Calculated properties

The (010) surface of Pt5Ni (Cmmm) (5.8 Å film) was studied in PBEsol, where its mean density of states in a window of roughly ±0.2 eV centred on EF equals 1.555 states/eV per atom, its near-EF spin polarization equals -28.07 % and its largest single-site spin moment (m_max) equals 0.866 μ_B. HfCrS2Te2 (P2/m, no. 10) was studied in rev-vdW-DF2, where its net magnetic moment μ equals 0.41 Bohr magnetons per atom. The Lu_Cd defect in cadmium oxide CdO (Fm-3m, no. 225) (Lu doping level: 25%) was studied in HSE06, where its mean density of states in a window of roughly ±0.4 eV centred on EF equals 0.083 states/eV per atom. Within TM, intermetallic VRuGa (I4mm, no. 107) is found to have a mean density of states in a window of roughly ±0.2 eV centred on EF of 0.497 states/eV per atom and an average electron speed at the Fermi level of 3.259 10⁵ m/s.